DFT results

Formula, System, Functional, Remark, Result
a-SiO2 (4.1 OH/nm²), "etch step (*O)3SiF + CF2(g) → (*O)2SiF-CF2-*O (CF2 inserting into the Si-O back bond), at a site with one Si that starts bonded to F at 1.56, O at 1.61, O at 1.62 and O at 1.63 Å, whose 1.61 Å bond breaks, 1.45 nm² cell", rev-vdW-DF2//r2SCAN+rVV10, "not checked against measurements; one patch of a glass that a learned potential made; one site of one small amorphous model; the surface is metastable, as it has a lower form", reactant adsorption energy (negative if bound) -0.38 eV; reaction energy from separated reactants to product -0.70 eV; energy of reaction from isolated reactants to product at the most favorable site sampled -1.78 eV
clean Si(001)-2×1, "reaction In(CH3)3(g) → In(CH3)2* + CH3* (dissociative adsorption; the two halves go to the two atoms of one dimer) at whichever two nearby dimer atoms give the lowest path (bare Si and bare Si), 2.36 nm² cell", rev-vdW-DF2//r2SCAN+rVV10, not checked against measurements, "reactant adsorption energy (negative if bound) -0.68 eV; reaction energy relative to the separated reactants -2.90 eV; reaction energy (from the separated reactants to the product, at the best site found) -3.07 eV"
otherwise H-covered Si(001)-2×1, "reaction SiH3CH3(g) → SiH2CH3* + H* (dissociative adsorption; SiH2CH3 goes to the Ge atom and H to the Si atom) at the two atoms of one dimer (bare Si and bare Ge), 2.36 nm² cell", HSE06-D3(BJ)//r2SCAN+rVV10, not checked against measurements, adsorption energy before reaction (negative if bound) -0.63 eV; reaction energy relative to the separated reactants -2.28 eV